1. CHF$_3$ on the clean rutile TiO$_2$(110) surface, coverage 0.87 × 10¹⁴ cm⁻², molecular state: HSE06-D3//r²SCAN+rVV10 (remark: not checked against measurements; depends on the slab's thickness) E$_{ads}$ (negative for stable adsorption) -0.52 eV
2. the reaction IrCl* + H* → Ir* + HCl* on Ir(111): harmonic transition-state theory on rev-vdW-DF2 (remark: this method missed its lab check on barriers; only an estimate, as no saddle converged) log10 of the forward reaction rate per site in s⁻¹ at unit coverages and 200 °C -8.3, log10 of the forward reaction rate per site in s⁻¹ at unit coverages and 300 °C -4.4, log10 of the forward reaction rate per site in s⁻¹ at unit coverages and 400 °C -1.7, base-10 logarithm of the per-site reverse rate constant in s⁻¹ at 300 °C and unit coverages 12.4